DFT results

CaSbAsO₆ [P312, trigonal] by r2SCAN+rVV10 → atomic volume 12.3 Å³ per atom
V5B6 [Cmmm] by r²SCAN → atomic volume 8.6 Å³ per atom
Sn₃Lu₄O₁₂ [P1̄, triclinic] by r²SCAN → atomic volume 12.6 Å³ per atom
FeMnSb [F4̄3m, cubic] by r²SCAN → atomic volume 18.1 Å³ per atom